DFT-PBEsol gives LiRuF6 (lithium ruthenium fluoride) (P312) ((0001) biaxial strain, ε∥ = +2.4%, ε⊥ = 0) (remark: without LO-TO splitting) a top optical phonon of 636 cm⁻¹.
MS-B86bl predicts that O8Se3Te (C2) has a theoretical band gap of 2.8 eV.
DFT-r2SCAN predicts that Li3AuSe2 (R-3c) has a static permittivity of 11.
DD-RSH-CAM predicts that BiS4Sb3SeTe (Cm) has a theoretical band gap of 0.9 eV.